DFT results

| crystal | symmetry | case | method | remark | result |
|---|---|---|---|---|---|
| Ru | P63/mmc | free-standing 0.64 nm diameter [0001] nanowire, 10 atoms per repeat, 300 K, current along the wire | RPBE on rescaled r²SCAN geometries | not checked against measurements | ballistic Landauer conductance 3.25 G₀; Sharvin conductance per unit cross section GSh/A 0.776 ×10¹⁵ S/m²; ballistic G/A as a fraction of the bulk value 0.470; σ/σ_bulk in the constant relaxation time approximation with τ = τ_bulk 0.128; majority-spin fraction of the ballistic conductance 42 % |
| NbP (niobium phosphide) | I4_1md | freestanding [100]-oriented nanowire, 1.21 nm in diameter,, periodic Nb12P12 cell of 24 atoms, current parallel to the wire, at 300 K | r2SCAN meta-GGA | not checked against measurements; magnetic here, unlike the bulk, perhaps spuriously | ballistic conductance for a Fermi level shift of -0.2 eV 4.32 G₀; ballistic conductance for a Fermi level shift of -0.1 eV 5.77 G₀; ballistic conductance for a Fermi level shift of +0.1 eV 6.74 G₀; ballistic conductance for a Fermi level shift of +0.2 eV 6.54 G₀ |
| CoSi2 (cobalt disilicide) | Fm-3m | freestanding [110]-oriented nanowire, 1.01 nm in diameter,, periodic Co8Si16 cell of 24 atoms, current parallel to the wire, at 300 K | PBEsol on rescaled r²SCAN geometries | not checked against measurements; the k-mesh may miscount a channel; run without spin, though it may be magnetic | ballistic Landauer conductance 4.94 G₀; Sharvin conductance per unit cross section GSh/A 0.480 ×10¹⁵ S/m²; ballistic G/A as a fraction of the bulk value 0.597; σ/σ_bulk in the constant relaxation time approximation with τ = τ_bulk 0.270 |
| Mo (molybdenum) | Im-3m | freestanding [110]-oriented nanowire, 0.79 nm in diameter,, 14 atoms/cell, 300 K, I ∥ wire axis | RPBE on rescaled r²SCAN geometries | not checked against measurements | ballistic Landauer conductance 7.42 G₀; Sharvin conductance per unit cross section GSh/A 1.15 ×10¹⁵ S/m²; ballistic G/A as a fraction of the bulk value 0.988; σ/σ_bulk in the constant relaxation time approximation with τ = τ_bulk 0.385; majority-spin fraction of the ballistic conductance 36 % |
| MoSi2 (molybdenum disilicide) | I4/mmm | freestanding [100]-oriented nanowire, 0.46 nm in diameter,, periodic Mo2Si2 cell of 4 atoms, current parallel to the wire, at 300 K | RPBE on rescaled r²SCAN geometries | not checked against measurements; functionals differ widely on its moments | ballistic conductance for a Fermi level shift of -0.2 eV 3.13 G₀; ballistic conductance for a Fermi level shift of -0.1 eV 3.01 G₀; ballistic conductance for a Fermi level shift of +0.1 eV 3.01 G₀; ballistic conductance for a Fermi level shift of +0.2 eV 3.35 G₀ |
| Rh (rhodium) | Fm-3m | freestanding [100]-oriented nanowire, 0.83 nm in diameter,, 15 atoms/cell, 300 K, I ∥ wire axis | RPBE on rescaled r²SCAN geometries | not checked against measurements; functionals differ widely on its moments | ballistic Landauer conductance 8.56 G₀; Sharvin conductance per unit cross section GSh/A 1.19 ×10¹⁵ S/m²; ballistic G/A as a fraction of the bulk value 0.512; σ/σ_bulk in the constant relaxation time approximation with τ = τ_bulk 0.232; majority-spin fraction of the ballistic conductance 55 % |
| Nb | Im-3m | free-standing 0.57 nm diameter [111] nanowire, 4 atoms per repeat, 300 K, current along the wire | RPBE on rescaled r²SCAN geometries | not checked against measurements | ballistic Landauer conductance 4.52 G₀; Sharvin conductance per unit cross section GSh/A 1.36 ×10¹⁵ S/m²; ballistic G/A as a fraction of the bulk value 0.739; σ/σ_bulk in the constant relaxation time approximation with τ = τ_bulk 0.537; majority-spin fraction of the ballistic conductance 56 % |
| TaAs (tantalum arsenide) | I4_1md | freestanding [100]-oriented nanowire, 1.24 nm in diameter,, periodic Ta12As12 cell of 24 atoms, current parallel to the wire, at 300 K | r2SCAN meta-GGA | not checked against measurements; partly reconstructed from the ideal cut; magnetic here, unlike the bulk, perhaps spuriously; its moments gain little, and may vanish with more k-points; very sensitive to the Fermi level | ballistic Landauer conductance 1.62 G₀; Sharvin conductance per unit cross section GSh/A 0.104 ×10¹⁵ S/m²; ballistic G/A as a fraction of the bulk value 2.54; σ/σ_bulk in the constant relaxation time approximation with τ = τ_bulk 0.718; percentage of ballistic conductance from the spin channel that dominates transport 53 % |
| CuAl2 (copper dialuminide) | I4/mcm | freestanding [001]-oriented nanowire, 1.35 nm in diameter,, periodic Al32Cu16 cell of 48 atoms, current parallel to the wire, at 300 K | r2SCAN meta-GGA | not checked against measurements; partly reconstructed from the ideal cut | ballistic Landauer conductance 7.29 G₀; Sharvin conductance per unit cross section GSh/A 0.393 ×10¹⁵ S/m²; ballistic G/A as a fraction of the bulk value 0.352; σ/σ_bulk in the constant relaxation time approximation with τ = τ_bulk 0.171 |
| Au (gold) | Fm-3m | freestanding [111]-oriented nanowire, 0.47 nm in diameter,, 7 atoms/cell, 300 K, I ∥ wire axis | r2SCAN meta-GGA | not checked against measurements; very sensitive to the Fermi level | ballistic Landauer conductance 1.95 G₀; Sharvin conductance per unit cross section GSh/A 0.878 ×10¹⁵ S/m²; ballistic G/A as a fraction of the bulk value 1.04; σ/σ_bulk in the constant relaxation time approximation with τ = τ_bulk 0.204 |
| IrAl | Pm-3m | free-standing 0.81 nm diameter [111] nanowire, 20 atoms per repeat, as Al10Ir10, 300 K, current along the wire | RPBE on rescaled r²SCAN geometries | not checked against measurements | ballistic conductance for a Fermi level shift of -0.2 eV 4.01 G₀; ballistic conductance for a Fermi level shift of -0.1 eV 4.08 G₀; ballistic conductance for a Fermi level shift of +0.1 eV 3.40 G₀; ballistic conductance for a Fermi level shift of +0.2 eV 1.73 G₀ |
| TiSi2 (titanium disilicide) | Fddd | freestanding [010]-oriented nanowire, 1.32 nm in diameter,, a shortest and c longest, Ti27Si54 per period, 81 atoms in total, 300 K, current parallel to the wire | PBEsol on rescaled r²SCAN geometries | not checked against measurements; partly reconstructed from the ideal cut; the k-mesh may miscount a channel | ballistic conductance for a Fermi level shift of -0.2 eV 4.11 G₀; ballistic conductance for a Fermi level shift of -0.1 eV 3.91 G₀; ballistic conductance for a Fermi level shift of +0.1 eV 5.65 G₀; ballistic conductance for a Fermi level shift of +0.2 eV 5.37 G₀ |
| CoAl (cobalt aluminide) | Pm-3m | freestanding [111]-oriented nanowire, 0.64 nm in diameter,, periodic Al7Co7 cell of 14 atoms, current parallel to the wire, at 300 K | DFT (PBEsol) | not checked against measurements; a lower magnetic state may have been missed | ballistic conductance for a Fermi level shift of -0.2 eV 3.49 G₀; ballistic conductance for a Fermi level shift of -0.1 eV 3.34 G₀; ballistic conductance for a Fermi level shift of +0.1 eV 3.89 G₀; ballistic conductance for a Fermi level shift of +0.2 eV 4.07 G₀ |
| VSi2 (vanadium disilicide) | P6_222 | freestanding [2-1-10]-oriented nanowire, 0.79 nm in diameter,, periodic V6Si12 cell of 18 atoms, current parallel to the wire, at 300 K | PBEsol on rescaled r²SCAN geometries | not checked against measurements; partly reconstructed from the ideal cut; functionals differ widely on its moments; very sensitive to the Fermi level | ballistic conductance for a Fermi level shift of -0.2 eV 4.29 G₀; ballistic conductance for a Fermi level shift of -0.1 eV 4.32 G₀; ballistic conductance for a Fermi level shift of +0.1 eV 2.56 G₀; ballistic conductance for a Fermi level shift of +0.2 eV 1.50 G₀ |
| Al (aluminum) | Fm-3m | freestanding [100]-oriented nanowire, 1.27 nm in diameter,, 32 atoms/cell, 300 K, I ∥ wire axis | r2SCAN meta-GGA | not checked against measurements | ballistic conductance for a Fermi level shift of -0.2 eV 19.2 G₀; ballistic conductance for a Fermi level shift of -0.1 eV 21.3 G₀; ballistic conductance for a Fermi level shift of +0.1 eV 23.6 G₀; ballistic conductance for a Fermi level shift of +0.2 eV 17.9 G₀ |
| RhSi (rhodium silicide) | P2_13 | freestanding [100]-oriented nanowire, 1.15 nm in diameter,, periodic Rh19Si19 cell of 38 atoms, current parallel to the wire, at 300 K | PBEsol + non-self-consistent spin-orbit coupling on rescaled r²SCAN geometries | not checked against measurements | ballistic Landauer conductance 3.71 G₀; Sharvin conductance per unit cross section GSh/A 0.277 ×10¹⁵ S/m²; ballistic G/A as a fraction of the bulk value 2.90; σ/σ_bulk in the constant relaxation time approximation with τ = τ_bulk 1.82 |